1. LaKTeSe [#160], neutral Se-site vacancy (V(Se)): r²SCAN+rVV10 change in total cell magnetization due to one vacancy 1.07 Bohr magnetons
2. GdLiK2H6 [#225]: r²SCAN+U ΔSCF, scaled to measurement (remark: in a strongly distorted host) estimated E_abs (Ce³⁺, lowest 4f→5d) 2.16 eV
3. CaCs2Cl4 [#62]: r²SCAN theoretical band gap 5.43 eV
4. Cu2Hf (110) surface [#139]: r²SCAN workfunction 4.32 eV
5. MoNi2O6 [#136]: r²SCAN+U maximum atomic magnetic moment μ_max 1.10 Bohr magnetons, volume magnetization μ_0M 0.00 T, energy change from FM to the most stable non-FM ordering -9 meV per magnetic atom
6. CuFeVB6 [#194]: r²SCAN maximum atomic magnetic moment μ_max 2.83 Bohr magnetons, volume magnetization μ_0M 0.48 T, magnitude of the spin polarisation P at the Fermi energy 24 %, energy change from FM to the most stable non-FM ordering 7.6 meV per magnetic atom
7. NbKTe2 (0001) surface [#187]: r²SCAN+rVV10 (remark: may be polar) surface energy γ 0.88 J/m²
8. Mg3HgS4 [P-43m]: HSE theoretical minimum direct band gap 2.98 eV, theoretical band gap in the presence of spin-orbit coupling 2.94 eV
9. MgZn3TeS3 [R3m]: r²SCANh net magnetization 0.00 μB per atom
10. VCr2O5 [#63]: r²SCAN maximum atomic magnetic moment μ_max 2.31 Bohr magnetons, volume magnetization μ_0M 0.94 T, energy change from FM to the most stable non-FM ordering 3 meV per magnetic atom
11. KTi2CO2 [P63/mmc]: r²SCAN shear elastic modulus 108 GPa, Young's modulus E 265 GPa
12. La2SrGeTe2 [#164]: r²SCAN+rVV10 net magnetization 0.00 μB per atom